Relaxed structures from a DFT study of the aqueous oxidation of the Ge-Si bond of GeH2(SiH3)-SiH3 (a cluster model of SiGe) by H2O2; 2 further explicit waters

They can include metastable forms and fragments. Learned potentials proposed many of the starting structures.

The reactants' complex (1 Ge, 14 H, 4 O and 2 Si atoms, singlet), relaxed in B3LYP-D4 in a continuum of water:
21
pbc="F F F"
Si 2.11 -0.7 1.464
Ge -0.263 -0.821 1.732
Si -1.266 1.345 1.866
O 1.177 -1.25 -2.097
O -0.173 -1.751 -2.127
O -1.89 0.527 -1.927
O 0.721 1.385 -1.781
H 2.731 -0.337 2.766
H 2.669 -2.005 1.026
H 2.476 0.339 0.469
H -0.902 -1.611 0.568
H -0.584 -1.611 3.021
H -2.746 1.256 1.762
H -0.92 1.977 3.167
H -0.762 2.217 0.774
H 1.048 -0.268 -1.952
H -0.301 -2.082 -1.216
H -1.445 -0.33 -2.092
H -2.363 0.729 -2.749
H 0.944 1.689 -0.887
H -0.262 1.303 -1.787

The products' complex (1 Ge, 14 H, 4 O and 2 Si atoms, singlet), relaxed in B3LYP-D4 in a continuum of water:
21
pbc="F F F"
Si 2.132 1.191 0.914
Ge 1.841 -0.289 -0.945
Si -0.739 -1.663 -2.147
O 0.038 -0.729 -1.018
O -1.574 1.449 -0.243
O -0.714 -1.553 1.669
O -1.605 1.004 2.466
H 1.319 2.413 0.714
H 3.572 1.55 0.964
H 1.739 0.514 2.172
H 2.559 -1.645 -0.812
H 2.136 0.34 -2.321
H -2.18 -1.655 -1.806
H -0.534 -1.103 -3.507
H -0.216 -3.052 -2.114
H -1.002 0.708 -0.54
H -1.112 2.251 -0.532
H -0.446 -1.308 0.763
H -1.049 -0.709 2.044
H -1.639 1.264 1.513
H -2.526 1.022 2.765

An intermediate (1 Ge, 14 H, 4 O and 2 Si atoms, singlet), relaxed in B3LYP-D4 in a continuum of water:
21
pbc="F F F"
Si -0.711 2.994 -1.275
Ge 1.244 1.835 -0.521
Si 1.092 -0.473 -1.222
O 0.999 -2.242 1.041
O 1.044 -0.805 0.738
O -1.409 -0.2 1.554
O -1.542 -2.61 1.101
H -0.605 4.471 -1.114
H -0.96 2.716 -2.716
H -1.907 2.542 -0.515
H 2.457 2.501 -1.222
H 1.405 2.142 0.989
H 1.22 -0.08 -2.711
H 2.219 -1.465 -1.234
H -0.265 -1.086 -1.333
H -0.524 -2.675 1.021
H 1.602 -2.631 0.376
H -0.431 -0.254 1.324
H -1.456 0.047 2.492
H -1.819 -3.161 1.856
H -1.653 -1.564 1.369
